First-principles data

crystal	symmetry	case	functional	remark	mean lattice thermal conductivity in HSE06 at 600 K [W/(m K)]	lattice thermal conductivity in its worst direction at 600 K by the Boltzmann equation in HSE06 [W/(m K)]	ratio of the best direction's lattice thermal conductivity to the worst's at 600 K by the Boltzmann equation in HSE06
V2SiO5	Fddd	temperature: 600	Boltzmann equation in the hybrid HSE06	without scattering by spins	7.6	4.14	2.31